Calculations on a shorted capacitor of wurtzite Al0.67Sc0.33N (0001) between Al(111) electrodes (8 cation planes thick, ordered alloy with zigzag chains of the rarer cation, fcc Al strained to fit the film, abrupt single-domain model, with 1/3 F added for each outermost cation at its top interface, polarized away from the top interface) with RPBE on r²SCAN+rVV10 geometries (remark: not checked against measurements; an electrode reconstructed) yield an E⊥ in the film (normal to the film plane, negative if opposing P) of -3.8 MV/cm.
With r²SCAN+rVV10, we obtain for a slab of Pca2_1 Hf0.5Zr0.5O2(001) in contact on both sides with the Si face of short-circuited CoSi2(001) electrodes (8 cation planes thick, ordered alloy, fluorite-type CoSi2 strained to fit the film, abrupt single-domain model, polarization counted from cubic fluorite) (remark: not checked against measurements; the electrode is strained by up to 5.1%) an E⊥ in the film (normal to the film plane, negative if opposing P) of -0.6 MV/cm.
With RPBE on r²SCAN+rVV10 geometries, we obtain for a ferroelectric Pca2_1 Hf0.5Zr0.5O2(001) film sandwiched between Ti-terminated TiN(111) electrodes under short-circuit conditions (8 cation planes thick, ordered alloy, rock-salt TiN strained to fit the film, abrupt single-domain model, polarization counted from cubic fluorite, with Ti in place of all the outermost cations at its top interface, polarized away from the top interface) (remark: not checked against measurements; the film became distorted at an interface) an E⊥ in the film (normal to the film plane, negative if opposing P) of -4.4 MV/cm.
With r²SCAN+rVV10, we obtain for a short-circuited Ru(0001)/Hf0.5Zr0.5O2(111)/Ru(0001) capacitor with a polar Pca2_1 film (6 cation planes thick, ordered alloy, hcp Ru strained to fit the film, abrupt single-domain model, polarization counted from cubic fluorite, with Si in place of all the outermost cations at its top interface, polarized toward the top interface) (remark: not checked against measurements; the film became distorted at an interface) an E⊥ in the film (normal to the film plane, negative if opposing P) of 3.2 MV/cm.
With PBEsol on r²SCAN+rVV10 geometries, we obtain for a short-circuited W(110)/Hf0.5Zr0.5O2(001)/W(110) capacitor with a polar Pca2_1 film (8 cation planes thick, ordered alloy, bcc W strained to fit the film, abrupt single-domain model, polarization counted from cubic fluorite, with Y in place of all the outermost cations and 1/2 O removed for each outermost cation at its top interface, polarized toward the top interface) (remark: not checked against measurements) an E⊥ in the film (normal to the film plane, negative if opposing P) of -1.9 MV/cm.
Calculations on the Au(111)/wz-GaN(0001)/Au(111) heterostructure under short-circuit conditions (8 cation planes thick, fcc Au strained to fit the film, abrupt single-domain model) with RPBE on r²SCAN+rVV10 geometries (remark: not checked against measurements) yield an E⊥ in the film (normal to the film plane, negative if opposing P) of -4.2 MV/cm.
Calculations on a short-circuited Mo(111)/Hf0.5Zr0.5O2(111)/Mo(111) capacitor with the film in the ferroelectric Pca2_1 phase (6 cation planes thick, ordered alloy, bcc Mo strained to fit the film, abrupt single-domain model, polarization counted from cubic fluorite) with RPBE on r²SCAN+rVV10 geometries (remark: not checked against measurements; the electrode is strained by up to 7.2%) yield an E⊥ in the film (normal to the film plane, negative if opposing P) of 1.8 MV/cm.
Calculations on a wurtzite AlN (0001) film sandwiched between short-circuited SrO-terminated SrMoO3(001) electrodes (8 cation planes thick, cubic perovskite SrMoO3 strained to fit the film, single domain) with RPBE on r²SCAN+rVV10 geometries (remark: not checked against measurements; an electrode reconstructed; an interface reacted; sensitive to spin) yield an E⊥ in the film (normal to the film plane, negative if opposing P) of -19.0 MV/cm.
With r²SCAN+rVV10, we obtain for a (001)-oriented ferroelectric PbTiO3 film (P4mm) sandwiched between short-circuited rhodium-terminated RhAl(001) electrodes (17 cation planes thick, ending in PbO, CsCl-type RhAl strained to fit the film, abrupt single-domain model) (remark: not checked against measurements; the electrode is strained by up to 7.8%) an E⊥ in the film (normal to the film plane, negative if opposing P) of -0.8 MV/cm.
Calculations on a shorted capacitor of wurtzite AlN (0001) between TiN(110) electrodes (8 cation planes thick, rock-salt TiN strained to fit the film, abrupt single-domain model) with r²SCAN+rVV10 (remark: not checked against measurements; the electrode is strained by up to 6.0%) yield an E⊥ in the film (normal to the film plane, negative if opposing P) of -8.4 MV/cm.
With r²SCAN+rVV10, we obtain for a shorted capacitor of wurtzite Al0.67Sc0.33N (0001) on Pt(111) and under Al(111) (8 cation planes thick, ordered alloy with zigzag chains of the rarer cation, fcc Pt and fcc Al strained to fit the film, abrupt single-domain model, polarized away from the top interface) (remark: not checked against measurements; an electrode reconstructed) an E⊥ in the film (normal to the film plane, negative if opposing P) of 6.8 MV/cm.
Calculations on the MoSi2(110)/wz-GaN(0001)/MoSi2(110) stack in short circuit (8 cation planes thick, tetragonal MoSi2 strained to fit the film, single domain) with RPBE on r²SCAN+rVV10 geometries (remark: not checked against measurements; the electrode is strained by up to 5.8%; an electrode reconstructed; an interface reacted) yield an E⊥ in the film (normal to the film plane, negative if opposing P) of 3.2 MV/cm.
With LDA on r²SCAN+rVV10 geometries, we obtain for a ferroelectric Pca2_1 HfO2(001) film sandwiched between Zr-terminated ZrN(111) electrodes under short-circuit conditions (8 cation planes thick, rock-salt ZrN strained to fit the film, abrupt single-domain model, polarization counted from cubic fluorite) (remark: not checked against measurements; the electrode is strained by up to 6.9%) an E⊥ in the film (normal to the film plane, negative if opposing P) of -2.2 MV/cm.
Calculations on a shorted capacitor of wurtzite AlN (0001) between Cu(111) electrodes (8 cation planes thick, fcc Cu strained to fit the film, abrupt single-domain model) with PBEsol on r²SCAN+rVV10 geometries (remark: not checked against measurements) yield an E⊥ in the film (normal to the film plane, negative if opposing P) of -2.1 MV/cm.
With TASK on r²SCAN+rVV10 geometries, we obtain for a shorted KNbO3 FeCAP (P4mm phase, (001) orientation) with IrO2-terminated SrIrO3(001) on both sides (17 cation planes thick, ending in KO, cubic perovskite SrIrO3 strained to fit the film, abrupt single-domain model) (remark: not checked against measurements; sensitive to spin) an E⊥ in the film (normal to the film plane, negative if opposing P) of -3.1 MV/cm.
Calculations on a shorted capacitor of tetragonal (P4mm) KNbO3 (001) between LaO-ended LaNiO3(001) electrodes (17 cation planes thick, ending in NbO2, cubic perovskite LaNiO3 strained to fit the film, abrupt single-domain model) with LDA on r²SCAN+rVV10 geometries (remark: not checked against measurements; sensitive to the k-mesh; carriers spilled into the film in r2SCAN+rVV10, so barriers and fields reflect a pinned band edge, not the interface; rough, as the potential in the film isn't linear) yield an E⊥ in the film (normal to the film plane, negative if opposing P) of -0.1 MV/cm.
Calculations on the W(110)/wz-Al0.67Sc0.33N(0001)/W(110) heterostructure under short-circuit conditions (8 cation planes thick, ordered alloy with zigzag chains of the rarer cation, bcc W strained to fit the film, abrupt single-domain model) with LDA on r²SCAN+rVV10 geometries (remark: not checked against measurements) yield an E⊥ in the film (normal to the film plane, negative if opposing P) of 2.6 MV/cm.
With LDA on r²SCAN+rVV10 geometries, we obtain for a ferroelectric Pca2_1 HfO2(001) film sandwiched between O-terminated RuO2(100) electrodes under short-circuit conditions (8 cation planes thick, rutile RuO2 strained to fit the film, abrupt single-domain model, polarization counted from cubic fluorite) (remark: not checked against measurements; an electrode reconstructed; sensitive to spin) an E⊥ in the film (normal to the film plane, negative if opposing P) of -8.8 MV/cm.
With r²SCAN+rVV10, we obtain for a shorted BaTiO3 FeCAP (P4mm phase, (001) orientation) with IrO2-terminated SrIrO3(001) on both sides (17 cation planes thick, ending in BaO, cubic perovskite SrIrO3 strained to fit the film, abrupt single-domain model) (remark: not checked against measurements; a band edge is near the Fermi level in r2SCAN+rVV10, so carriers may spill into the film) an E⊥ in the film (normal to the film plane, negative if opposing P) of -2.5 MV/cm.
With LDA on r²SCAN+rVV10 geometries, we obtain for a shorted capacitor of tetragonal (P4mm) KNbO3 (001) between Rh(001) electrodes (17 cation planes thick, ending in NbO2, fcc Rh strained to fit the film, abrupt single-domain model) (remark: not checked against measurements; sensitive to the k-mesh; carriers spilled into the film in r2SCAN+rVV10, so barriers and fields reflect a pinned band edge, not the interface) an E⊥ in the film (normal to the film plane, negative if opposing P) of -1.8 MV/cm.
With RPBE on r²SCAN+rVV10 geometries, we obtain for a short-circuited NbN(111)/GaN(0001)/NbN(111) capacitor with a wurtzite film and N-terminated electrodes (8 cation planes thick, rock-salt NbN strained to fit the film, abrupt single-domain model) (remark: not checked against measurements) an E⊥ in the film (normal to the film plane, negative if opposing P) of -2.0 MV/cm.
Calculations on a shorted capacitor of polar (Pca21) Hf0.5Zr0.5O2 (001) between Si-ended WSi2(001) electrodes (8 cation planes thick, ordered alloy, tetragonal WSi2 strained to fit the film, abrupt single-domain model, polarization counted from cubic fluorite) with r²SCAN+rVV10 (remark: not checked against measurements) yield an E⊥ in the film (normal to the film plane, negative if opposing P) of 3.4 MV/cm.
Calculations on a RhAl/Hf0.5Zr0.5O2/RhAl capacitor (polar Pca2_1 (001) film, (110) electrodes, short-circuited) (8 cation planes thick, ordered alloy, CsCl-type RhAl strained to fit the film, abrupt single-domain model, polarization counted from cubic fluorite) with PBEsol on r²SCAN+rVV10 geometries (remark: not checked against measurements) yield an E⊥ in the film (normal to the film plane, negative if opposing P) of 2.1 MV/cm.
With TASK on r²SCAN+rVV10 geometries, we obtain for a shorted capacitor of polar (Pca21) ZrO2 (111) between N-ended WN(0001) electrodes (6 cation planes thick, NiAs-type WN strained to fit the film, abrupt single-domain model, polarization counted from cubic fluorite) (remark: not checked against measurements; an electrode reconstructed) an E⊥ in the film (normal to the film plane, negative if opposing P) of -7.1 MV/cm.
With PBEsol on r²SCAN+rVV10 geometries, we obtain for a shorted BaTiO3 FeCAP (P4mm phase, (001) orientation) with SrO-terminated SrRuO3(001) on both sides (17 cation planes thick, ending in TiO2, cubic perovskite SrRuO3 strained to fit the film, abrupt single-domain model, with Zr in place of all the outermost cations at its top interface, polarized away from the top interface) (remark: not checked against measurements; a band edge is near the Fermi level in r2SCAN+rVV10, so carriers may spill into the film) an E⊥ in the film (normal to the film plane, negative if opposing P) of -1.6 MV/cm.
With RPBE on r²SCAN+rVV10 geometries, we obtain for a shorted capacitor of tetragonal (P42/nmc) HfO2 (100) between Si-ended CoSi2(001) electrodes (8 cation planes thick, clamped to the polar phase's lattice, pseudocubic indices, fourfold axis in the plane along the polar phase's long axis, fluorite-type CoSi2 strained to fit the film, abrupt single-domain model) (remark: not checked against measurements; the electrode is strained by up to 5.6%; the film's middle turned polar) an out-of-plane electric field strength in the film of 0.0 MV/cm.
Calculations on a shorted PbTiO3 FeCAP (P4mm phase, (001) orientation) with SrO-terminated SrRuO3(001) on both sides (17 cation planes thick, ending in TiO2, cubic perovskite SrRuO3 strained to fit the film, abrupt single-domain model, with Al in place of all the outermost cations at its top interface, polarized toward the top interface, reached by spontaneous reversal from the opposite polarity) with PBEsol on r²SCAN+rVV10 geometries (remark: not checked against measurements; sensitive to spin; carriers spilled into the film in r2SCAN+rVV10, so barriers and fields reflect a pinned band edge, not the interface) yield an E⊥ in the film (normal to the film plane, negative if opposing P) of -2.8 MV/cm.
With LDA on r²SCAN+rVV10 geometries, we obtain for the Cu(111)/wz-Al0.75Sc0.25N(0001)/Cu(111) heterostructure under short-circuit conditions (8 cation planes thick, ordered alloy with zigzag chains of the rarer cation, fcc Cu strained to fit the film, abrupt single-domain model) (remark: not checked against measurements) an E⊥ in the film (normal to the film plane, negative if opposing P) of 0.1 MV/cm.
With r²SCAN+rVV10, we obtain for the Au(111)/wz-ZnO(0001)/Au(111) heterostructure under short-circuit conditions (8 cation planes thick, fcc Au strained to fit the film, abrupt single-domain model) (remark: not checked against measurements; an electrode reconstructed; carriers spilled into the film in r2SCAN+rVV10, so barriers and fields reflect a pinned band edge, not the interface) an E⊥ in the film (normal to the film plane, negative if opposing P) of -3.2 MV/cm.
Calculations on a shorted capacitor of wurtzite GaN (0001) between Ir(111) electrodes (8 cation planes thick, fcc Ir strained to fit the film, abrupt single-domain model) with PBEsol on r²SCAN+rVV10 geometries (remark: not checked against measurements) yield an E⊥ in the film (normal to the film plane, negative if opposing P) of 2.9 MV/cm.
With TASK on r²SCAN+rVV10 geometries, we obtain for a short-circuited TiN(111)/Al0.67Sc0.33N(0001)/TiN(111) capacitor with a wurtzite film and Ti-terminated electrodes (8 cation planes thick, ordered alloy with zigzag chains of the rarer cation, at -2% biaxial strain, rock-salt TiN strained to fit the film, abrupt single-domain model) (remark: not checked against measurements; the electrode is strained by up to 7.5%) an E⊥ in the film (normal to the film plane, negative if opposing P) of 7.2 MV/cm.
Calculations on a shorted capacitor of tetragonal (P4mm) PbTiO3 (001) between Ni-ended NiAl(001) electrodes (17 cation planes thick, ending in PbO, CsCl-type NiAl strained to fit the film, abrupt single-domain model) with LDA on r²SCAN+rVV10 geometries (remark: not checked against measurements; a band edge may be pinned at the Fermi level) yield an E⊥ in the film (normal to the film plane, negative if opposing P) of -2.0 MV/cm.